Computed values

* Cr3MnSi4 (R3, No. 146), (0001)-plane biaxial strain: +1.6%, cell clamped out of plane: LDA (remark: doubtful) net magnetic moment μ 0.15 Bohr magnetons per atom
* MnS (manganous sulfide) (I-4m2, No. 119), under biaxial strain of +2% in the (001) plane: PBE net magnetic moment μ 0.00 Bohr magnetons per atom